According to HSE06 with independent particles, at long wavelengths, Ti2IrCuGe2 in I-42d (wavelength: 193) has a long-wave refractive index by independent particles on HSE06's bands of 4.21 and a long-wave birefringence by independent particles on HSE06's bands of 0.021.
According to r2SCAN+rVV10, rhombohedral ZnBe4Te5 in R3m has an energy of formation of -0.46 eV per atom.
At the r²SCAN level, Na3TaNb2O6 in P-6m2 shows a bulk modulus of 165 GPa.
At the r²SCAN level, orthorhombic YPdGa2 in Cmcm shows a density of 7.58 g/cm³, an energy above competing phases of -22 meV/atom, a cohesive energy of 4.33 eV/atom and a states at Fermi level of 0.38 per eV per atom.
According to r²SCAN, orthorhombic Cd3FeSe4 in Pmm2 has a net moment of 0.00 μB per atom.
According to Boltzmann equation in r2SCAN+rVV10, orthorhombic CsRbCdSiSe4 in I222 has a share of the lattice thermal conductivity that is tunnelling between modes in r2SCAN with dispersion forces at 300 K of 15 %, a ratio of the best direction's lattice thermal conductivity to the worst's at 300 K by the Boltzmann equation in r2SCAN of 2.64, a lattice thermal conductivity in its worst direction at 300 K by the Boltzmann equation in r2SCAN of 0.52 W/(m K), a mean width of the phonons, as a share of their frequency, in r2SCAN with dispersion forces at 300 K of 4.2 % and a mean lattice thermal conductivity at 300 K by the Boltzmann equation in r2SCAN of 0.82 W/(m K).
At the r²SCAN level, tetragonal HfB2O5 in I4/mcm shows a density of 5.83 g/cm³ and a cohesive energy of 7.11 eV/atom.
According to the bands' velocities (r2SCAN, with PBEsol's spin-orbit correction), rhombohedral Pd3TeSe3 in R3m (spin-orbit: if heavy) has a plasma energy in r2SCAN, with any correction for spin-orbit coupling of 4.37 eV.